Simulation summary

compound	symmetry	case	expt.	functional	remark	work function Φ [eV]
TiRuO4	No. 65	(010)-oriented surface, 13.3 Å slab	-	DFT (PBE)	-	5.86
MnCu	No. 166	(10-10)-oriented surface, 4.9 Å slab	-	DFT (PBEsol)	doubtful	4.65
Pt2Mo-type VNi2	Immm	(001) surface, 7.5 Å film	-	WC	-	4.47
Ti2NbCN2	No. 71	(001)-oriented surface, 9.1 Å slab	-	DFT (PBEsol)	-	3.18
Th2S3-type Ti2O3	Pnma	(001) surface, 8.1 Å film	Ti2O3 (R-3c): work function 3.9 eV (single crystal, (10-12) face, UHV cleaved)	DFT-LDA	-	3.79
C40 vanadium disilicide	No. 181	(0001)-oriented surface, 10.6 Å slab	VSi2 (P6222): work function 3.2 eV (298 K)	r2SCAN meta-GGA	doubtful	4.09
CoAl2	No. 10	(001)-oriented surface, 6.3 Å slab	-	DFT-LDA	-	4.63
HfTe2 (hafnium ditelluride)	No. 164	nanosheet, thickness 1 layer	-	PBE+D3(BJ)	-	4.69
rutile vanadium dioxide	-	(001)-oriented surface, 7.1 Å slab	VO2 (P21/c): work function 4.81 eV	DFT (PBE)	-	4.83
costibite cobalt antimony sulfide	No. 31	(100)-oriented surface, 9.1 Å slab	-	DFT (PBE)	-	4.79
InScTe3	Cm	sheet, 3 layers	-	DFT-LDA	doubtful	4.89
W3Mo2	No. 69	(010)-oriented surface, 4.5 Å slab	-	DFT (PBE)	-	4.50
PtNiGeSi	Pmc21	(010) surface, 6.0 Å film	-	DFT (PBE)	-	4.74
orthorhombic nickel germanide	No. 62	(100)-oriented surface, 5.4 Å slab	-	DFT-LDA	-	4.71
2H-vanadium disulfide	No. 194	nanosheet, thickness of 3 layers	-	PBE+D3(BJ)	-	5.98
NbSiC2	No. 186	(10-10)-oriented surface, 13.7 Å slab	-	DFT (PBE)	-	3.39
Ni2AuInBi	No. 156	(11-20)-oriented surface, 6.5 Å slab	-	DFT-LDA	-	4.59
TaNbAsP	Imm2	(100) surface, 5.0 Å film	-	optB88-vdW	-	4.92
Hf2Si (dihafnium silicide)	No. 140	(100)-oriented surface, 12.9 Å slab	-	DFT-LDA	-	3.24
Ti2HfCN2	No. 71	(010)-oriented surface, 8.9 Å slab	-	DFT (PBE)	-	2.98
δ′-niobium nitride	No. 194	(10-10)-oriented surface, 7.7 Å slab	NbN (phase not stated): work function 3.92 eV	DFT (PBE)	-	3.57
TiRuGe	No. 129	(001)-oriented surface, 6.1 Å slab	-	DFT (PBE)	-	3.70
rock-salt InN	Fm-3m	(001) surface, 11.6 Å film	-	WC	-	4.33
Au3In2Ga4	No. 164	(0001)-oriented surface, 10.8 Å slab	-	DFT (PBE)	-	3.95
HfTiGeSi3	No. 5	(100)-oriented surface, 6.5 Å slab	-	DFT (PBE)	-	4.12
AlB2-type tantalum diboride	-	(11-20)-oriented surface, 4.6 Å slab	TaB2 (P6/mmm): work function 4.09 eV (298 K)	DFT (PBEsol)	-	5.21
GaAl2N2As	No. 119	(100)-oriented surface, 5.1 Å slab	-	r2SCAN meta-GGA	-	3.85
B6N3AsP2	No. 157	(10-10)-oriented surface, 4.3 Å slab	-	DFT-LDA	-	5.42
Li2CaSi	P4/mmm	(110) surface, 5.0 Å film	-	PBEsol+D3(BJ)	-	3.03
Co2AlPb2	No. 164	(10-10)-oriented surface, 10.4 Å slab	-	RPBE	-	3.43
Ta2O5 (tantalum pentoxide)	-	(010)-oriented slab, ~13 Å thick, outermost O replaced by S	-	DFT (PBE)	-	4.32
L10 NiFe	-	(101)-oriented surface, 12.3 Å slab	-	r2SCAN meta-GGA	-	4.92